ωB97M-V//r2SCAN+rVV10 run on aniline adsorbed on bare β-Ga2O3(010), coverage 0.73 per nm², intact (remark: the surface is metastable, as it has a lower form) finished: adsorption energy (negative if bound) = -2.34 eV
r2SCAN-D4/SMD//B3LYP-D4 run on aq. HO₂⁻ oxidation of Ge(OH)₂F-SiH₃ (Ge-Si bond, cluster model for SiGe), 3 further explicit waters, etchant at 1 mol/L, multistep oxidation (remark: this method missed its lab check) finished: Gibbs energy of the reactant complex relative to the separated reactants (25 °C) = -15.5 kJ/mol, Gibbs energy of the first intermediate relative to the separated reactants (adduct, 25 °C) = -31.6 kJ/mol, Gibbs energy of the second transition state relative to the separated reactants (Si-O forms and Ge-O breaks, 25 °C) = 3.3 kJ/mol, Gibbs energy of the second intermediate relative to the separated reactants (with the bond whole, 25 °C) = -10.5 kJ/mol, Gibbs energy of the third transition state relative to the separated reactants (Ge-Si breaks, 25 °C) = -8.3 kJ/mol, Gibbs energy of the third intermediate relative to the separated reactants (with the bond broken and nothing in its place, 25 °C) = -70.7 kJ/mol
DFT (r2SCAN) run on hcp-Ru STGB (101̄2)[12̄10] with Ta solute, substituting for Ru 1.9 Å from the boundary plane, one solute atom per 0.69 nm² (remark: this method missed its lab check) finished: segregation energy from a substitutional site in bulk Ru (negative if bound) = -0.07 eV
LAK on r2SCAN geometries run on non-crystalline In–Ga–Zn oxide with [In]:[Ga]:[Zn] = 2:1:2, O atom (bonded to 2 Ga and 1 Zn; 2.92 Å from the defect) at an O vacancy holding two H (charge 0; as two H on metals; the missing O was bonded to 1 In, 1 Ga and 2 Zn; nearest metals Zn at 2.0 Å, Zn at 2.0 Å, Ga at 2.5 Å, In at 2.8 Å and Zn at 3.1 Å) (remark: such values missed their lab check; a learned potential made the glass; includes a lasting rearrangement of the glass) finished: quadrupole coupling C_Q of ¹⁷O = 5.22 MHz
HISS run on m-HfO₂, Te_O defect, on the O site with 4 Hf neighbours at a mean 2.20 Å, net spin 1 μB at charge +3 and 0 μB at charge +2, in a metastable form at charge +2 (remark: it has rearranged away from the named sites; one charge is never the lowest (negative U); such values missed their lab check) finished: emission width at 0 K (electron capture at charge +3) = 0.57 eV
HSE06-D3(BJ)//r2SCAN+rVV10 run on Si(100)-(2×1):H with one H per dimer atom, reaction MoOF4 → MoOF4* (in which the surface's Si-H bond parts), 1.18 nm² cell (remark: not checked against measurements; other bonds change too; the path was followed in a higher electronic state) finished: reaction energy (from the separated reactants to the adsorbed products) = -1.58 eV
B3LYP-D4/C-PCM run on the first intermediate in the aqueous cleavage of the Si-Ge bond of Si(SiH3)2(OH)-GeH3 (a cluster model of SiGe) by HF2⁻, 3 further explicit waters, etchant at 1 mol/L, associative path; at this point: adduct finished: Si-Ge distance (bond to the leaving group) = 2.402 Å, Si-F distance (new bond) = 1.824 Å, angle between the new bond and the bond to the leaving group = 91 degrees
HSE06 ΔSCF on r2SCAN geometries run on amorphous In-Ga-Zn oxide (In:Ga:Zn = 10:1:1), O atom (neighbours Zn at 2.00 Å (which has 4 O), Zn at 2.08 Å (5 O), In at 2.11 Å (4 O), In at 2.15 Å (4 O); 2.41 Å from the defect) at an O vacancy holding one H (charge +1; as H on metal; the missing O was bonded to 4 In; nearest metals In at 2.2 Å, In at 2.2 Å, In at 2.5 Å, In at 3.1 Å and Zn at 3.4 Å) (remark: not checked against measurements; a learned potential made the glass; without the cell's charged background, about 0.2 eV higher per unit of positive charge) finished: core-level O 1s binding-energy shift (relative to its element's mean in the defect-free film) = 0.63 eV
rev-vdW-DF2 run on solid Ba(C9H23N3)(C2H12B2N)2 (C9H23N3 has SMILES CN(C)CCN(C)CCN(C)C, C2H12B2N has SMILES [BH3-][N+]([BH3-])(C)C), molecular crystal, space group P21/c, 4 formula units per primitive cell finished: mean Ba-N bond length = 2.921 Å, mean Ba-B bond length = 3.178 Å, shortest intermolecular B-H contact = 2.76 Å, shortest intermolecular H-H contact = 2.13 Å, shortest intermolecular C-B contact = 3.61 Å
DFT (r2SCAN) run on amorphous In-Zn oxide (In:Zn = 1:1), Zn atom (bonded to 4 O; 3.19 Å from the defect) at interstitial H (charge +1; as a hydroxyl; nearest metals Zn at 2.3 Å, Zn at 2.5 Å, In at 2.6 Å, Zn at 2.9 Å and In at 2.9 Å) (remark: such values missed their lab check; a learned potential made the glass) finished: quadrupole coupling C_Q of ⁶⁷Zn = 13.4 MHz, field-gradient asymmetry η = 0.77
HSE06 on r2SCAN+rVV10 geometries run on zinc blende ZnO with Cd on 41.7% of the cation sites, stress-free, one quasi-random Zn28Cd20O48 cell (remark: not checked against measurements) finished: energy relative to the wurtzite phase = 17.4 meV per formula unit
ωB97M-V/SMD//B3LYP-D4 run on F⁻ attack on a GeF₃-SnH₃ cluster representing GeSn with Ge–Sn bond rupture in aqueous medium, 3 further explicit waters, etchant at 1 mol/L, associative path (remark: this method missed its lab check) finished: Gibbs energy of the reactant complex relative to the separated reactants (25 °C) = 38.9 kJ/mol, Gibbs energy of the first intermediate relative to the separated reactants (adduct, 25 °C) = -0.8 kJ/mol, Gibbs energy of the second transition state relative to the separated reactants (Ge-O forms, 25 °C) = 13.3 kJ/mol, Gibbs energy of the second intermediate relative to the separated reactants (adduct, 25 °C) = 11.3 kJ/mol, Gibbs energy of the third transition state relative to the separated reactants (Ge-Sn breaks, 25 °C) = 112.3 kJ/mol, Gibbs energy of the third intermediate relative to the separated reactants (with the bond broken and a new group on the center, 25 °C) = 104.4 kJ/mol